Computed values

Q: What does mBEEF give for MgAu2Ga (Fm-3m)?
A: The calculated bandgap is 0.00 eV.

Task: estimate the r2SCAN+rVV10 result for C2N2Te3 (Pnma) (remark: doubtful).
Answer: directionally averaged hole effective mass (harmonic mean) 0.817 m₀

Task: estimate the PBEsol result for ordered Y2S0.5Te2.5 (C2/m).
Answer: electronic density of states near the Fermi level (within about 0.2 eV) 0.206 states/eV per atom

Task: estimate the TPSS result for cubic lead titanate (Pm-3m).
Answer: median photon energy of the optical transitions 5.052 eV

Q: What does SevenNet-0 (machine-learned potential) give for VCu8 (I4/mmm) (+4.5% [001] uniaxial strain) (remark: not the ground state)?
A: The volume per atom is 12.1 Å3/atom.

Q: What does mBEEF give for PNO2Br6 (C2/m) (remark: doubtful: it includes the strain energy of another functional's geometry)?
A: The E_f is -0.05 eV/atom.

Task: estimate the r²SCAN result for FeCo4Ni8 (C2/m).
Answer: volume per atom 10.7 Å3/atom

Q: What does EAM (force field) give for AgPtCu2 (P2/c) (biaxial ε_∥ = +2%, (001) plane)?
A: The volume per atom is 14.0 Å3/atom.

Q: What does r2SCAN+D3(BJ) give for ordered Hf0.75Zr0.25S2 (R-3m) (+2.4% [1-100] uniaxial strain)?
A: The volume per atom is 23.1 Å3/atom.

Q: What does PBEsol+DMFT give for Ni9ZnSb2 (P4/mmm)?
A: The largest screened d-shell local moment in the paramagnetic phase is 0.277 μB, the highest instantaneous on-site magnetic moment of the d electrons is 1.007 μB and the quasiparticle mass renormalisation is 1.759.

Q: What does PET-MAD-S 1.6 (machine-learned potential) give for Ca2Ir2Al7Cd (P2/m)?
A: The E_f is -0.54 eV/atom.

Task: estimate the MACE-MPA-0 (machine-learned potential) result for Ni4Cu5Sn3 (P3m1).
Answer: E_f -0.04 eV/atom